First-principles data

1. CdI2-type tin(IV) selenide, +1% [11-20] uniaxial strain: PBE+D3 (remark: without LO-TO splitting) highest zone-center phonon 236 cm-1
2. LiZnN (lithium zinc nitride) [F-43m, No. 216], +0.8% (110) biaxial strain: PBE+D3 energy relative to the unstrained cell 1.315 meV/atom, mean in-plane stress, positive in tension 2.459 GPa
3. Cu2ClBr [R-3m, No. 166]: SevenNet-0 (machine-learned potential) volume 18 Å³/atom
4. CsCl-type CoTi: revTPSS (remark: doubtful) density of states within about 0.2 eV of the Fermi level 0.735 states/eV per atom, spin polarisation near the Fermi level 65.22 %
5. GeSn2N4 [P21/m, No. 11], +5.4% [100]/[010] shear strain: DFT (PBEsol) lowest optical phonon at the zone centre (negative if imaginary) 61.46 cm⁻¹
6. Pt2GaSb [Pmn21, No. 31]: WC density of states within about 0.2 eV of the Fermi level 0.257 states/eV per atom
7. CdZn3SSe3 [R3m], -2% uniaxial strain along [1-100]: DFT-LDA electron effective mass 0.10 m_e
8. MgNi2Ga [Fm-3m, No. 225]: WC density of states within about 0.2 eV of the Fermi level 0.597 states/eV per atom, mean Fermi velocity 5.439 10⁵ m/s